Simulation summary

According to r2SCAN meta-GGA, Ru<sub>3</sub>Al<sub>2</sub>Sn (space group P-3m1, trigonal) has a DOS near E<sub>F</sub> (about ±0.2 eV) of 0.589 states/eV per atom. According to optB86b-vdW, ZrTaSi (space group P4/nmm) (remark: doubtful) has a DOS near E<sub>F</sub> (about ±0.2 eV) of 0.404 states/eV per atom. At the DFT (PBEsol) level, ZrNiCuAl (space group F-43m) shows a DOS near E<sub>F</sub> (about ±0.2 eV) of 0.445 states/eV per atom and an average band velocity magnitude at E<sub>F</sub> of 3.763 10⁵ m/s. At the r2SCAN meta-GGA level, LaZnSi (space group P4/nmm, tetragonal) (with the lattice vectors of LaZnAl) shows a DOS near E<sub>F</sub> (about ±0.2 eV) of 0.794 states/eV per atom, a direction-averaged ω<sub>p</sub> of 3.726 eV, a ħω_p,ab of 4.297 eV, a Drude plasma frequency for light polarized along c of 2.174 eV, a direction-averaged ρλ of 15.87 10⁻¹⁶ Ω m² and a product of resistivity and electron mean free path in the ab plane of 12.72 10⁻¹⁶ Ω m². At the MS2 level, In4NAs3 (space group Amm2) (-2.25% biaxial strain in the (001) plane) shows a DOS near E<sub>F</sub> (about ±0.2 eV) of 0.130 states/eV per atom. At the DFT-LDA level, VCrB<sub>2</sub> (space group Amm2, orthorhombic) (at 5 GPa) shows a DOS near E<sub>F</sub> (about ±0.2 eV) of 0.549 states/eV per atom and an average band velocity magnitude at E<sub>F</sub> of 3.525 10⁵ m/s. At the DFT (PBEsol) level, Zr<sub>2</sub>Sn (space group I4/mcm, tetragonal) shows a DOS near E<sub>F</sub> (about ±0.2 eV) of 0.515 states/eV per atom, an isotropic shear modulus μ (Hill approximation) of 71.22 GPa, an E<sub>Hill</sub> of 176.3 GPa, a C11 of 180.2 GPa, a C12 of 74.75 GPa and a C13 of 68.74 GPa. According to DFT (PBEsol), Ta<sub>2</sub>Al (space group Fmmm, orthorhombic) (with the lattice vectors of Mo<sub>2</sub>Al) has a DOS near E<sub>F</sub> (about ±0.2 eV) of 0.750 states/eV per atom, an average band velocity magnitude at E<sub>F</sub> of 4.714 10⁵ m/s, a direction-averaged ω<sub>p</sub> of 6.074 eV and a direction-averaged ρλ of 7.890 10⁻¹⁶ Ω m². At the MS-B86bl level, Pd<sub>2</sub>AuAl (space group P4/mmm, tetragonal) shows a DOS near E<sub>F</sub> (about ±0.2 eV) of 0.313 states/eV per atom and an average band velocity magnitude at E<sub>F</sub> of 8.414 10⁵ m/s. At the r2SCAN meta-GGA level, Ag<sub>2</sub>ZnAsS<sub>4</sub> (space group I-42m, tetragonal) shows a DOS near E<sub>F</sub> (about ±0.2 eV) of 0.328 states/eV per atom. At the r2SCAN meta-GGA level, ZnSc<sub>2</sub>In (space group Pmmm, orthorhombic) shows a DOS near E<sub>F</sub> (about ±0.2 eV) of 0.657 states/eV per atom, an average band velocity magnitude at E<sub>F</sub> of 3.186 10⁵ m/s, a direction-averaged ω<sub>p</sub> of 3.312 eV and a direction-averaged ρλ of 17.35 10⁻¹⁶ Ω m². At the r2SCAN meta-GGA level, SnVGe<sub>2</sub> (space group Pmc2<sub>1</sub>, orthorhombic) (remark: doubtful) shows a DOS near E<sub>F</sub> (about ±0.2 eV) of 0.689 states/eV per atom.